Computed values

At the DD-PBE0 level, lanthanum yttrium oxide [No. 148] (biaxially strained by +1.5% in the (11-20) plane, cell otherwise fixed) shows a theoretical lowest direct bandgap of 6.596 eV.
At the HSE06 level, Pb2AlNbO6 [Fm-3m] shows a theoretical lowest direct bandgap of 3.760 eV, a m_h* (harmonic average over directions) of 0.424 m_0, a Hill shear modulus of 98.64 GPa, a Hill-averaged Young's modulus of 252.1 GPa, a stiffness matrix element C11 of 289.6 GPa and a stiffness matrix element C12 of 138.9 GPa.
At the vdW-DF-cx level, Pb2Zn2S3Te [No. 38] shows a theoretical lowest direct bandgap of 0.885 eV.
At the r2SCAN+rVV10 level, Ti3HfSSe7 [No. 8] (in the unit cell of Sn3HfSSe7) (remark: doubtful: the cells may differ in a second way, such as a distortion that only some of them made, so their differences needn't come from the stated change) shows a theoretical lowest direct bandgap of 0.423 eV.
According to HSE06+D3, C9H7N3OS [No. 2] has a theoretical lowest direct bandgap of 3.237 eV and a m_h* (harmonic average over directions) of 3.951 m_0.
At the HSE06 level, B5AlN4P2 [No. 146] shows a theoretical lowest direct bandgap of 3.567 eV and a m_h* (harmonic average over directions) of 0.774 m_0.
According to r2SCAN, Pb3Ge5Se2Te6 [No. 8] (+0.5% uniaxial strain parallel to [100]) has a theoretical lowest direct bandgap of 0.634 eV.
At the HSE06 level, Cd2Ge2PAs3 [No. 5] shows a theoretical lowest direct bandgap of 0.752 eV.
At the SCAN level, C6H3F3 [No. 15] shows a theoretical lowest direct bandgap of 4.768 eV.
According to PBE0, calcium squarate [No. 141] has a theoretical lowest direct bandgap of 6.307 eV.
At the rev-vdW-DF2 level, GeIBr2 [C2/m] shows a theoretical lowest direct bandgap of 1.984 eV.
According to PBEsol, Rb3TaSe3Te [No. 36] has a theoretical lowest direct bandgap of 1.857 eV.
According to TASK, IrAsTe [No. 29] (-2.25% uniaxial strain parallel to [010]) has a theoretical lowest direct bandgap of 1.663 eV.
At the SG4 level, Li2BeSnSe4 [No. 82] (external pressure of 0.5 GPa) shows a theoretical lowest direct bandgap of 1.879 eV.
At the mBJ level, SnSi2O6 [No. 21] (biaxial ε_∥ = +2.4%, (001) plane) shows a theoretical lowest direct bandgap of 5.732 eV.
According to HSE06, TlIBr6 [No. 2] has a theoretical lowest direct bandgap of 2.693 eV.
At the GW (G₀W₀@r2SCAN) level, Sc3Y2Ga2N7 [No. 160] shows a theoretical lowest direct bandgap of 1.806 eV.
At the PBEsol level, pyrochlore yttrium zirconate (+1.2% uniaxial strain parallel to [001]) shows a theoretical lowest direct bandgap of 2.747 eV.
At the HSE06 level, chalcopyrite copper aluminum ditelluride (ε = -2.25% along [001], all other strain components zero) shows a theoretical lowest direct bandgap of 2.248 eV and a m_h* (harmonic average over directions) of 0.314 m_0. In the lab, unstrained CuAlTe2 (I-42d) shows a band gap of 2.06 eV.
According to r2SCANh, Sn3PtSSe7 [Cm] has a theoretical lowest direct bandgap of 1.306 eV.
According to B1WC, C7H5As [No. 7] has a theoretical lowest direct bandgap of 3.907 eV.
According to HSE06, NaLa2O3H [No. 71] has a theoretical lowest direct bandgap of 3.927 eV.
At the HSE06 level, LiCd2AlSe4 [No. 82] shows a theoretical lowest direct bandgap of 2.637 eV, a m_h* (harmonic average over directions) of 0.458 m_0, a Hill shear modulus of 18.46 GPa, a Hill-averaged Young's modulus of 48.66 GPa, a stiffness matrix element C11 of 60.56 GPa and a stiffness matrix element C12 of 38.55 GPa.
According to TM, C14H14N4O6 [No. 2] has a theoretical lowest direct bandgap of 2.017 eV.
At the HSE06 level, Ir4Sb4TeS3 [No. 146] (in the unit cell of Ir4Bi4TeS3) shows a theoretical lowest direct bandgap of 1.958 eV and an optical transition energy (median) of 4.421 eV.
According to HSE06, wurtzite-stannite CZTS (biaxial ε_∥ = +2.4%, (010) plane) has a theoretical lowest direct bandgap of 1.308 eV, a strain energy of 8.718 meV per atom and a ⟨σ_∥⟩ (tension positive) of 2.930 GPa.
According to DD-r2SCANH, K2TaNbO6 [No. 8] has a theoretical lowest direct bandgap of 4.436 eV.
At the HSE06 level, Ba3SrTaNbO9 [P3m1] (+3% biaxial strain in the (0001) plane) shows a theoretical lowest direct bandgap of 4.507 eV and a ⟨σ_∥⟩ (tension positive) of 5.390 GPa.
According to PBEsol, CsCuF6 [No. 148] (remark: doubtful: two programs disagree under PBEsol) has a theoretical lowest direct bandgap of 0.892 eV.
According to GW (G₀W₀@r2SCAN), aluminum selenide [No. 33] (-1.6% uniaxial strain parallel to [100]) has a theoretical lowest direct bandgap of 2.194 eV. As measured, unstrained Al2Se3 (defect wurtzite, P63mc) has a band gap of 3.1 eV (300 K).
At the HSE06 level, MnGaSi [Pnma] shows a theoretical lowest direct bandgap of 1.985 eV.
At the HISS level, Xe [Fm-3m] shows a theoretical lowest direct bandgap of 7.858 eV. Experimentally, Xe (solid, Fm-3m) has a band gap of 9.28 eV (exciton absorption spectrum).